DFT results

We ran DFT-PBE on MgCd<sub>4</sub>Se<sub>3</sub>Te<sub>2</sub> (R3m) and found that its hole mass (harmonic mean over directions) is 0.217 m_e.

We ran HSE06@PBE on Mg2Sn3Ge3O8 (Pm) and found that its computed band gap is 1.4 eV.